compound  space group  system  method  remark  CBM effective mass [mₑ]  expt.
Rb3NbO8  I-42m  -  r2SCAN meta-GGA  -  2.31  -
SnSiO4  P21  -  PBEsol+D3(BJ)  -  0.59  -
ordered Mg0.2Cd0.4Zn0.4Te  Imm2  (001) in-plane biaxial strain of +2%, no out-of-plane cell relaxation  DFT-LDA  -  0.08  -
InScO3  P63/mmc  under biaxial strain of +0.75% in the (0001) plane  DFT (PBEsol)  -  0.29  -
Sr3HfTi2O9  P4/mmm  +1% biaxial strain in the (100) plane  r2SCAN meta-GGA  -  0.68  -
Ag2CO3  P21/m  +1.2% shear strain between [100] and [010]  PBE+D3  -  0.74  -
La2ZnTiO6  Fm-3m  -  DFT (PBEsol)  -  0.59  -
ordered LiAlSi0.5Ge1.5O6  P1  uniaxial strain ∥ [100]: -1.6%  DFT (PBE)  -  0.45  -
Hf2PtNiSn2  R3m  -  DFT (PBE)  -  0.80  -
Mg2SiO4  Fd-3m  uniaxial strain ∥ [110]: -0.8%  DFT-LDA  -  0.40  -
GaB3N3As  Pmm2  -  PBE+D3(BJ)  -  0.57  -
15R-ZnS  -  -  mBJ  -  0.27  ZnS (phase not stated): electron mass = 0.27 m_e (300 K, zincblende and wurtzite not distinguished)
Cd3MnTe4  Pmm2  under biaxial strain of +4.5% in the (001) plane  r2SCAN meta-GGA  -  0.14  -
ordered SrHf0.5Ti0.5O3  P4mm  -  DFT (PBE)  doubtful  0.71  -
ordered Al0.5Ga0.5As0.5P0.5  Pmm2  under biaxial strain of +2.4% in the (010) plane  r2SCAN+rVV10  -  0.34  -
ScCu2InO4  C2/m  +1% biaxial strain in the (010) plane  DFT (PBEsol)  -  0.50  -
ordered ZrSe1.5S0.5  Cm  under biaxial strain of +1% in the (100) plane  PBE+D3(BJ)  doubtful: the gap is so narrow that the bands may be inverted  0.48  -
ordered Ga1.5Al0.5O3  R3  -  DFT (PBE)  -  0.28  -
Mg5Zn2S7  Immm  -  r2SCAN meta-GGA  -  0.48  -
SnWO5  Pmc21  +2% uniaxial strain along [001]  DFT (PBEsol)  -  1.27  -
Li2PtH4  I4/mmm  -  r2SCAN meta-GGA  -  0.36  -
monoclinic Cu2GeS3  Cc  -  r2SCAN+rVV10  -  0.12  -
ordered CdTe0.25S0.75  P-43m  -  r2SCAN meta-GGA  -  0.13  -
Mg2ScNbO6  Pmm2  -  DFT (PBE)  -  0.49  -
ZnY2Se4  I-42m  -  DFT-LDA  -  0.76  -
ScInSiGeO7  P1  under biaxial strain of -2.4% in the (001) plane  DFT (PBEsol)  -  0.44  -
ordered KBr0.75Cl0.25  Im-3m  -  WC  -  0.33  -
HfZrO4  Cmmm  +1.5% biaxial strain in the (001) plane, other dimensions held  DFT (PBE)  doubtful  0.85  -
YNbO4  Imm2  -  revPBE  -  1.16  -
Al4PAs3  Pm  -  TPSS  -  0.31  -
SrGa2As2  P21/c  -  DFT (PBEsol)  -  0.31  -
LaYTa2O8  P2  -  DFT (PBE)  -  1.80  -